Computed values

- gaseous IrCp(SMe2), name: (cyclopentadienyl)(dimethyl sulfide)iridium: r2SCAN-D4//ωB97X-D3(BJ) (remark: not checked against measurements; a ground state's spin is unsure) vertical ionization energy 6.11 eV, adiabatic ionization energy 5.90 eV, vertical electron affinity 0.05 eV, adiabatic electron affinity 0.70 eV
- freestanding (111)-oriented HfO2 thin film 5 cation layers thick, cut from the ferroelectric orthorhombic Pca2_1 phase, polar axis c, at +3% biaxial strain, with 1 × (OH⁻ added on the positive face and H⁺ added on the negative face) per 48 Å² cell: r2SCAN+rVV10 (remark: not checked against measurements) mean bond length of OH bound to 2 cations (at the polarization's negative face) 2.21 Å, mean Bader charge of OH bound to 2 cations (at the polarization's negative face) -0.71 e